DFT results

Crystal & Space group & Method & Remark & Result \\
\hline
Ce₂Rb₃S₆Sc & No. 12 & r2SCAN+rVV10 shifted to the HSE06 gap & - & refractive index in the long-wavelength limit 2.03; high-frequency dielectric constant ε∞ 4.12; n(589 nm) 2.09; static electronic birefringence 0.095; birefringence at 589 nm 0.115; Abbe number 20 \\
Cs2NdHoO4 & P-3m1 & HSE06 & 4f levels left out & calculated E_gap 4.18 eV \\
AlNi₆Zn & No. 123 & r²SCAN & - & mean atomic volume 11.0 Å³ per atom \\
AgBr₈Mn₂Rb & No. 147 & r2SCAN+U+rVV10 & - & calculated E_gap 0.00 eV \\
Ca2Au7Zn2 & C2/m & r²SCAN & - & Im ε_inter at ħω = 3 eV 5.0; Im ε_inter at ħω = 5 eV 5.1 \\
BiSnO2F & P21/m & r²SCAN & - & energy separation between the two highest valence bands 1.33 eV \\
C₁₃H₁₈N₂O₆ & No. 2 & r2SCAN+rVV10 & - & H–O nearest-neighbor distance 0.98 Å; H–N nearest-neighbor distance 1.02 Å; C–H nearest-neighbor distance 1.08 Å; C–O nearest-neighbor distance 1.24 Å; C–N nearest-neighbor distance 1.33 Å; C–C nearest-neighbor distance 1.38 Å \\
In₂YZr & No. 123 & r²SCAN & - & DOS at EF 0.65 per eV per atom \\
Cs₂N₂Tb₆Te₇ & No. 12 & r2SCAN+rVV10 & - & shear elastic modulus 17.7 GPa; E 45.7 GPa; negative ratio of transverse to axial strain 0.29; volumetric mass density 6.40 g/cm3; incompressibility K 35.5 GPa; Ranganathan–Ostoja-Starzewski anisotropy index 0.63 \\
Rh₂ScTi & No. 123 & r²SCAN & - & magnitude of the Ti quadrupole coupling constant 1.29 MHz; highest-frequency Ti NQR line 0.276 MHz; principal EFG component Vzz at the Rh site 1.02 ×10²¹ V/m²; η of the EFG at Rh 0.00 \\
Ac₂AlKO₅ & No. 140 & r²SCAN & - & magnitude of the Al quadrupole coupling constant 7.61 MHz; highest-frequency Al NQR line 2.28 MHz; principal EFG component Vzz at the Ac site 25.1 ×10²¹ V/m²; η of the EFG at Ac 0.28 \\
Y3AgAu2Zn2In & Amm2 & r²SCAN & - & formation energy per atom -0.67 eV atom⁻¹ \\